Computed values

r²SCAN gives zirconium-doped wurtzite AlN (6.25% of the cation sites) with 2.08% compensating cation vacancies ((0001) film at +3% biaxial strain, one quasi-random Al44Zr3N48 cell) (remark: the same calculation in r2SCAN+rVV10 missed its lab check) an electromechanical coupling kt² of 21.6 %.
HSE gives wurtzite GaN with Sc on 25% of the cation sites, with the dopants filling whole columns along c (stress-free, Ga36Sc12N48 cell) (remark: not checked against measurements) an electromechanical coupling kt² of 5.7 %.
r²SCAN gives wurtzite Al0.75Sc0.25N with La on 8.33% of the cation sites ((0001) film at -3% biaxial strain, one quasi-random Al32Sc12La4N48 cell) (remark: the same calculation in r2SCAN+rVV10 missed its lab check) an electromechanical coupling kt² of 7.4 %.
GGA-PBEsol predicts that wurtzite GaN with Be on 2.08% of the cation sites and O on 2.08% of the anion sites (stress-free, one quasi-random Ga47BeN47O cell) (remark: not checked against measurements) has an electromechanical coupling kt² of 1.6 %.